Calculations on monoclinic Hg3O10SeTe2 in P2_1, monoclinic with r²SCAN+rVV10 yield a pressure coefficient of the band gap dE_g/dP of 5.9 meV/GPa, a calculated band-gap deformation potential dE_g/d ln V of -0.35 eV, a calculated a_V (lowest direct gap) of -1.40 eV and a bulk modulus of 60.2 GPa. With r²SCAN, we obtain for cubic holmium mononitride in Fm-3m, cubic (remark: 4f levels left out) a pressure coefficient of the band gap dE_g/dP of -12.4 meV/GPa, a calculated band-gap deformation potential dE_g/d ln V of 2.23 eV, a calculated a_V (lowest direct gap) of 3.08 eV and a bulk modulus of 180 GPa. Calculations on orthorhombic HgSe4Zn3 in Pmn2_1, orthorhombic with r²SCAN+rVV10 yield a pressure coefficient of the band gap dE_g/dP of 48.8 meV/GPa, a calculated band-gap deformation potential dE_g/d ln V of -3.10 eV, a calculated a_V (lowest direct gap) of -3.10 eV and a bulk modulus of 63.6 GPa. Calculations on hexagonal Ce3CuS7Sn in P6_3, hexagonal with r²SCAN yield a pressure coefficient of the band gap dE_g/dP of -5.4 meV/GPa, a calculated band-gap deformation potential dE_g/d ln V of 0.27 eV, a calculated a_V (lowest direct gap) of 0.17 eV, a log-log slope of magnetic moment versus volume of 0.11 and a bulk modulus of 51.0 GPa.